Calculated properties

C₂H₅ ligand loss from adsorbed Zn(Me-amd)(C₂H₅) on Co(0001), giving adsorbed Zn(Me-amd) and adsorbed C₂H₅, Me-amd: N,N'-dimethylacetamidinate
functional: rev-vdW-DF2
remark: an earlier saddle may be higher; a reactant or product has no intact minimum
Zn-C distance in the transition state (breaking bond): 2.96 Å
magnitude of the transition state's imaginary frequency (rigid slab): 74 cm-1
net Bader charge on the adsorbate in the transition state: -0.79 e